Computed values

- hydrogen-terminated silicon (110) with one Si-H bond per top-layer atom, etch step (*Si)(*SiH)2SiH + F2(g) → (*Si)(*SiH)SiHF + *SiHF (F2 breaking the Si-Si chain bond), 1.25 nm² slab model: r²SCAN+rVV10 (remark: the molecule's second half may instead land elsewhere or escape) shorter of the two new Si-F bond lengths in the product 1.62 Å, longer new Si-F bond, product-state length 1.62 Å
- CoSi2 (space group No. 225), one F atom captured by the Si monovacancy, F coordination: 1 Si + 2 Co, incl. E_f(V_Si) vs. elemental Si, F source: HF, H2 released: r²SCAN+rVV10 on rescaled r²SCAN geometries (remark: not checked against measurements) energy of solution ΔE_sol (ZPE not included) 3.32 eV, zero-point-corrected dissolution energy (zero-point term from r²SCAN) 3.27 eV
- surface reaction (CH3)3CNH2_ads → CH3C(CH2)(CH3)NH2_ads + H_ads on Ir(111) with 6.8 × 10¹⁴ cm⁻² of preadsorbed Cl, lateral cell area: 1.03 nm²: harmonic transition-state theory on RPBE//rev-vdW-DF2 (remark: any barrier to entering the layer is left out; may be too fast, as any rise to the separated fragments isn't counted) log10 of the reactive sticking probability at 300 °C, assuming no blocking by the layer -15.7
- gaseous InMe2(Me-amd), name: (N,N'-dimethylacetamidinato)dimethylindium: G0W0@ωB97X-D3(BJ)//ωB97X-D3(BJ) (remark: not checked against measurements) negative of the energy of occupied level 8 relative to vacuum, counted from the highest, degenerate levels grouped 13.6 eV, negative of the energy of occupied level 9 relative to vacuum, counted from the highest, degenerate levels grouped 13.9 eV, negative of the energy of occupied level 10 relative to vacuum, counted from the highest, degenerate levels grouped 14.4 eV, negative of the energy of occupied level 11 relative to vacuum, counted from the highest, degenerate levels grouped 14.7 eV, negative of the energy of occupied level 12 relative to vacuum, counted from the highest, degenerate levels grouped 15.6 eV, negative of the energy of occupied level 13 relative to vacuum, counted from the highest, degenerate levels grouped 16.1 eV
- amorphous In-Ga oxide (In:Ga = 1:2), H atom (neighbours Ga at 1.74 Å (which has 4 O), In at 1.95 Å (5 O), In at 2.45 Å (5 O); nearest O at 2.33 and 2.41 Å) at interstitial H (charge -1; as H on metal; nearest metals Ga at 1.7 Å, In at 1.9 Å, In at 2.4 Å, Ga at 2.9 Å and Ga at 3.4 Å): HSE06 on r²SCAN geometries (remark: such values missed their lab check, which had only other elements; a learned potential made the glass; usually not the lowest form at this charge) ²H quadrupole coupling constant C_Q -0.041 MHz, asymmetry parameter of the nuclear quadrupole interaction 0.58
- near-interface Fe_Ga in an a-Al2O3/a-InGa3Zn2O8 stack, 0.4 Å from interface 1 in a-InGa3Zn2O8, coordinated by 4 O: HSE06 (remark: one site in one model; one charge is only metastable; the glass itself may hold the carrier) Et − Ev (0/-1), a-InGa3Zn2O8 3.26 eV, conduction band minimum of amorphous InGa3Zn2O8 minus the (0/-1) charge transition level -0.40 eV, Et − Ev (0/-1), a-Al2O3 3.00 eV, conduction band minimum of amorphous Al2O3 minus the (0/-1) charge transition level 2.44 eV
- one Pd adatom on pseudomorphic 2 ML Pd/Mo(110): r²SCAN+rVV10 (remark: not checked against measurements; the adatom is partly embedded, or the surface buckles under it; probably depends on the cell's size; the added element's arrangement is assumed) lowest hopping diffusion barrier 0.461 eV, activation barrier for atomic exchange between the adatom and the surface layer 0.988 eV
- Au_1 on Ru(10-10): transition-state theory on RPBE with PBEsol's prefactor (remark: the same calculation in r2SCAN+rVV10 missed its lab check on barriers; the program warned about an electronic state; the slab's magnetism may be an artefact) surface-diffusion hop rate per path, lowest-barrier direction, 25 °C 2.5e+09 s⁻¹, surface-diffusion hop rate per path, lowest-barrier direction, 100 °C 1.1e+10 s⁻¹, surface-diffusion hop rate per path, lowest-barrier direction, 250 °C 5.4e+10 s⁻¹, surface-diffusion hop rate per path, lowest-barrier direction, 400 °C 1.4e+11 s⁻¹
- MoTe2 (2H polytype, P63/mmc) containing 2.6×10²⁰ N atoms per cm³ on 1% of its Te lattice sites, periodically doped bulk layered solid, neutral dopants, cell held at the pristine r2SCAN+rVV10 size and shape, no spin-orbit interaction: LAK on r²SCAN+rVV10 geometries (remark: not checked against measurements) energy shift of the lowest minority-spin split CBM level relative to the undoped host 0.025 eV, spectral weight w of the lowest-lying sublevel of the minority-spin conduction-band edge 82 %, minority-spin CB edge shift (doped − undoped), second-lowest split level 0.142 eV, minority-spin spectral weight of the second-lowest CBM sublevel 11 %
- a-In–Ga–Zn–O with cation ratio In:Ga:Zn = 2:3:1, O atom (bonded to 3 Ga; 1.86 Å from the defect) at an O vacancy holding two H (charge +2; as one H on metal and a hydroxyl; the missing O was bonded to 1 In and 2 Ga; nearest metals Ga at 1.9 Å, In at 1.9 Å, Ga at 3.1 Å, Ga at 3.2 Å and Ga at 3.6 Å): LAK on r²SCAN geometries (remark: such values missed their lab check; a learned potential made the glass; includes a lasting rearrangement of the glass; the sign means little, as η is near 1) ¹⁷O quadrupolar coupling constant C_Q 2.61 MHz
- reaction Ni(EtCp)* → Ni* + (EtCp)* on Al-terminated Ni2Al3(10-11): r²SCAN+rVV10//rev-vdW-DF2 (remark: the same calculation in rev-vdW-DF2 missed its lab check; the surface itself rearranges; DFT didn't follow the whole path) intrinsic activation energy of the surface step, from the adsorbed reactant 2.17 eV
- ordered Hf0.5Zr0.5O2 (space group No. 7), scandium on the hafnium site (Sc_{Hf}), polar o-phase, alternating Hf and Zr (001) layers, charge state +1, total spin S = 1, near-C1 point symmetry: r²SCAN on HSE06 geometries (remark: a lower, rearranged state exists) total spin population on the Hf atoms -0.02 electrons, total spin population on the O atoms 2.09 electrons, total spin population on the Sc atoms -0.02 electrons, total spin population on the Zr atoms -0.05 electrons
- interstitial F in amorphous In-Ga oxide (In:Ga = 1:1), at a site where it rests at charge -1 as a fluoride ion, with F bonded to In at 2.18 Å, In at 2.23 Å, In at 2.28 Å, Fermi level at the conduction band minimum, against ½F2: HISS (remark: a learned potential made the glass; not checked against measurements; one site in one model) E_f (q = -1) -3.25 eV
- 4H-SiC (space group No. 186), rhodium on the silicon site (Rh_{Si}), 4H polytype, charge -2, spin 3/2, on the hexagonal site of Si, about C3v symmetry, nucleus: C with 3 Si at 1.82 Å and 1 Rh at 2.09 Å, 2.09 Å from the atom with the most spin: r²SCAN on HSE06 geometries Voronoi atomic spin population ρ 0.172 electrons
- O vacancy decorated with 2 H atoms in the interfacial region of Al2O3 on Al0.25Ga0.75N(0001), depth 0.8 Å in a-Al2O3 from interface 1 with the Ga face (0001) of Al0.25Ga0.75N: r²SCAN (remark: one site in one model; a nearby site is lower; a lower state of another sort isn't counted; a lower structure may be missing; not checked against measurements) total energy gain from adding 2 free H atoms, charge state +2 throughout 4.87 eV, binding energy relative to 2 free H atoms (positive if bound), Fermi level at mid-gap of Al0.25Ga0.75N 4.87 eV
- zinc-blende BN, beryllium–vacancy complex (Be_{B}–V_{N}), charge +1, spin 1/2, about C3v symmetry, nucleus: N with 4 B at 1.49 to 1.61 Å, 1.49 Å from the atom with the most spin, mean of 3 alike: r²SCAN on HSE06 geometries (remark: in a test radical the isotropic part was over 25% off the all-electron value) a_iso(¹⁴N) 0.94 MHz, ¹⁴N dipolar HFCC A_dip (A∥ = A_iso + 2A_dip) 1.28 MHz